HSE06 ΔSCF on r²SCAN geometries run on 4H-SiC (No. 186), vacancy–vacancy complex (V_C–V_C), 4H polytype, charge +2, on the C site with 4 Si at 1.89 Å and the C site with 4 Si at 1.88 to 1.90 Å, atom: Si with 2 C at 1.94 Å and 1 Si at 2.40 Å, 1.4 Å from the defect (remark: such values missed their lab check; the frozen core may make Si's shifts 10 to 20% too large) finished: core-level Si 2p binding-energy shift (relative to the same site in the perfect crystal) = 0.35 eV, core-level Si 2p binding-energy shift (relative to the mean over Si's sites in the perfect crystal) = 0.37 eV
r²SCAN ΔSCF on HSE06 geometries run on nitrided SiO2 film on the polar 4H-SiC surfaces, Si atom (bonded to 1 H at 1.79 Å and 3 C at 1.84 to 1.85 Å; bonded to the added H; 5.9 Å into the 4H-SiC from the interface at the Si face (0001) of 4H-SiC) at interstitial H (charge +1; 4.5 Å into the 4H-SiC from the interface at the Si face (0001) of 4H-SiC) in a stack (remark: atoms' shifts narrowly missed their lab check; one small model of the interface; the frozen core made Si's shifts 12% too large in test molecules) finished: core-level Si 2p binding-energy shift (relative to the mean line inside the 4H-SiC without the defect) = 1.06 eV
PBEsol ΔSCF on r²SCAN geometries run on ZrHfO4 (No. 7), Si–Si complex (Si_Hf–Si_Hf), polar orthorhombic phase, Hf and Zr in alternate (001) planes, charge 0, atom: Si with 5 O at 1.71 to 1.86 Å, part of the defect (remark: such values missed their lab check; the frozen core may make Si's shifts 10 to 20% too large) finished: core-level Si 2p binding-energy shift (relative to Si on Hf's site at charge 0) = -0.15 eV
r²SCAN ΔSCF on HSE06 geometries run on SiO2 over Si3N4, Si atom (bonded to 4 O at 1.61 to 1.63 Å; 1.7 Å into the amorphous SiO2 from the interface) in a stack (remark: atoms' shifts narrowly missed their lab check; one small model of the interface; the frozen core made Si's shifts 12% too large in test molecules; includes this model's interface dipole) finished: core-level Si 2p binding-energy shift (relative to the mean line inside the amorphous Si3N4) = 1.50 eV
PBEsol ΔSCF on HSE06 geometries run on SiO2/GaN (polar faces), Si atom (bonded to 3 O at 1.64 to 1.65 Å and 1 Si at 2.42 Å; 1.4 Å from the defect's centre; 5.1 Å into the amorphous SiO2 from the interface at the Ga face (0001) of GaN) at an O vacancy (charge 0; 4.4 Å into the amorphous SiO2 from the interface at the Ga face (0001) of GaN) in a stack (remark: atoms' shifts narrowly missed their lab check; one small model of the interface; the frozen core made Si's shifts 12% too large in test molecules) finished: core-level Si 2p binding-energy shift (relative to the same atom without the defect) = -0.63 eV, initial-state part of the Si 2p shift (relative to the same atom without the defect) = -0.16 eV, final-state (screening) part of the Si 2p shift (relative to the same atom without the defect) = -0.47 eV
HSE06 ΔSCF run on lanthanum-doped HfO2/SiO2 on (001) silicon, Si atom (bonded to 1 O at 1.73 Å and 2 Si at 2.40 Å; 0.0 Å from the defect's centre; 0.2 Å into the Si from the Si/SiO2 interface at the channel's upper face) at a Si dangling bond (backed by two Si and one O) (charge -1; 0.2 Å into the Si from the Si/SiO2 interface at the channel's upper face) in a stack (remark: atoms' shifts narrowly missed their lab check; one small model of the interface; the frozen core made Si's shifts 12% too large in test molecules) finished: core-level Si 2p binding-energy shift (relative to the mean line inside the Si without the defect) = -0.58 eV
r²SCAN ΔSCF on HSE06 geometries run on SiO2/relaxed Si0.75Ge0.25(001), Si atom (bonded to 4 O at 1.60 to 1.62 Å; 5.6 Å into the amorphous SiO2 from the interface) in a stack (remark: atoms' shifts narrowly missed their lab check; one small model of the interface; the alloy is an ordered stand-in; the frozen core made Si's shifts 12% too large in test molecules; includes this model's interface dipole) finished: core-level Si 2p binding-energy shift (relative to the mean line inside the Si0.75Ge0.25) = 4.23 eV
PBEsol ΔSCF on HSE06 geometries run on a-SiO2 on (-201)-oriented β-Ga2O3, Si atom (bonded to 4 O at 1.59 to 1.66 Å; 0.4 Å into the amorphous SiO2 from the interface) in a stack (remark: atoms' shifts narrowly missed their lab check; one small model of the interface; the frozen core made Si's shifts 12% too large in test molecules) finished: core-level Si 2p binding-energy shift (relative to the mean line inside the amorphous SiO2) = -0.48 eV, initial-state part of the Si 2p shift (relative to the mean line inside the amorphous SiO2) = -0.16 eV, final-state (screening) part of the Si 2p shift (relative to the mean line inside the amorphous SiO2) = -0.32 eV